DFT results

Q: What does PBEsol give for the (010) surface of CoNiAl5 (space group Cm) (4.2 Å film)?
A: The D(E) averaged from about 0.2 eV below to about 0.2 eV above E_F is 0.735 states/eV per atom.

Q: What does PBEsol give for Fe4Co(001) surface (space group C2/c, monoclinic) (4.4 Å film) (remark: doubtful)?
A: The D(E) averaged from about 0.2 eV below to about 0.2 eV above E_F is 2.287 states/eV per atom.

Q: What does PBEsol give for NbWSi4(100) surface (space group C2/m, monoclinic) (16.0 Å film)?
A: The D(E) averaged from about 0.2 eV below to about 0.2 eV above E_F is 0.443 states/eV per atom.

Q: What does WC give for a film with its surfaces parallel to the (001) planes of nickel germanide (NiGe) (about 9 Å thick) (remark: doubtful)?
A: The D(E) averaged from about 0.2 eV below to about 0.2 eV above E_F is 0.507 states/eV per atom.

Task: estimate the r²SCAN+rVV10 result for a film with its surfaces parallel to the (100) planes of SrSnP (about 9 Å thick (on the ordered crystal's own axes), with Sb for the outermost Sn).
Answer: D(E) averaged from about 0.2 eV below to about 0.2 eV above E_F 0.442 states/eV per atom

Task: estimate the PBEsol result for MgBi (space group P-6m2, hexagonal).
Answer: D(E) averaged from about 0.2 eV below to about 0.2 eV above E_F 0.524 states/eV per atom

Task: estimate the WC result for ordered Hf0.5Zr0.5Si(010) surface (space group P21/m, monoclinic) (3.8 Å film) (remark: doubtful).
Answer: D(E) averaged from about 0.2 eV below to about 0.2 eV above E_F 0.598 states/eV per atom

Q: What does PBE give for ordered Hf0.5Ti0.5N(110) surface (space group P4/mmm, tetragonal) (8.8 Å film)?
A: The D(E) averaged from about 0.2 eV below to about 0.2 eV above E_F is 0.500 states/eV per atom.

Q: What does PBE+SOC give for a (001) film of TaC (about 11 Å thick, with Nb for the outermost Ta)?
A: The D(E) averaged from about 0.2 eV below to about 0.2 eV above E_F is 0.325 states/eV per atom.

Q: What does LDA give for NbMoAs2 (space group Imm2, orthorhombic)?
A: The D(E) averaged from about 0.2 eV below to about 0.2 eV above E_F is 0.489 states/eV per atom and the average Fermi velocity is 4.192 10⁵ m/s.

Task: estimate the PBEsol result for ThPd2Si2(100) surface (space group I4/mmm, tetragonal) (6.3 Å film).
Answer: D(E) averaged from about 0.2 eV below to about 0.2 eV above E_F 0.617 states/eV per atom

Q: What does PBE give for face-centered cubic aluminum?
A: The D(E) averaged from about 0.2 eV below to about 0.2 eV above E_F is 0.406 states/eV per atom and the average Fermi velocity is 14.30 10⁵ m/s.